DFT results

TASK gives the H-decorated V_O near the interface between SiO2 and the polar GaN surfaces (1.4 Å into the amorphous SiO2 from interface 2, the N face, (000-1), of GaN against SiO2) (remark: one site in one model; one charge is only metastable; the passivant doesn't stay bonded at the defect; its depth differs with its charge; the same calculation in HSE06 missed its lab check) a transition level above valence band of GaN (+1/-1) of 3.13 eV.